Calculated properties

Y3PtAl3Ge2 in #189, pair: Al Ge by a learned potential → lowest two-atom swap energy from a machine-learned potential (MLIP-relaxed cells, no DFT relaxation) 1.29 eV, E(lowest other ordering) − E(crystal) from an ML potential (ML-relaxed cells without DFT relaxation, smallest cells only unless clearly negative in another) 137 meV atom⁻¹